DFT results

AlB2-type B2Zr, [1-100] axis strained uniaxially by -0.8% / DFT (PBEsol) (remark: without LO-TO splitting) / highest zone-center phonon frequency: 810 cm⁻¹
AlBN2 [No. 115] / hybrid DFT (HSE06) / calculated band gap: 4.00 eV
ordered Ta4Al0.5Ga0.5Ge [No. 89] / PET-OMat-S (machine-learned potential) / transverse speed of sound in a polycrystal: 2.605 km/s / elastic Debye temperature: 335.9 K
CSi5 [No. 44], pressure: 4.5 GPa / GFN1-xTB (tight binding) / volume: 17.1 Å³ per atom